{"compound": "Ti2VCoZnSi", "space_group": "P4/nmm", "method": "DFT-r2SCAN", "ρ [g/cc]": 5.83, "decomposition energy (negative if stable) [meV/atom]": 175, "cohesive energy [eV per atom]": 4.51, "DOS(EF) [per eV per atom]": 0.62}
{"compound": "CaAl2HfO6", "space_group": "P4/mmm", "method": "DFT-r2SCAN", "ρ [g/cc]": 5.07, "decomposition energy (negative if stable) [meV/atom]": 293, "cohesive energy [eV per atom]": 6.46}
{"compound": "MgHfO2(OH)2", "space_group": "P2_1/c", "method": "r2SCAN+rVV10", "ρ [g/cc]": 6.19, "decomposition energy (negative if stable) [meV/atom]": 32, "cohesive energy [eV per atom]": 5.68}
{"compound": "Ag2CuSbO4", "space_group": "Cm", "method": "r2SCAN+rVV10", "ρ [g/cc]": 7.35, "decomposition energy (negative if stable) [meV/atom]": 52, "cohesive energy [eV per atom]": 3.98, "DOS(EF) [per eV per atom]": 0.12}
{"compound": "monoclinic TiO", "method": "r2SCAN+U", "ρ [g/cc]": 4.77, "DOS(EF) [per eV per atom]": 0.225, "measured": "density = 4.93 g/cm³ (α, monoclinic, theoretical density)"}
{"compound": "Be2GaAl5Si2N10", "space_group": "P2_1", "method": "DFT-r2SCAN", "ρ [g/cc]": 3.60, "cohesive energy [eV per atom]": 5.68}
{"compound": "WReCo2B2", "space_group": "Pmn2_1", "method": "DFT-r2SCAN", "ρ [g/cc]": 14.21, "decomposition energy (negative if stable) [meV/atom]": 0, "cohesive energy [eV per atom]": 6.53, "DOS(EF) [per eV per atom]": 0.46}
{"compound": "ScZr3N5", "space_group": "P-1", "method": "DFT-r2SCAN", "ρ [g/cc]": 5.39, "cohesive energy [eV per atom]": 6.83}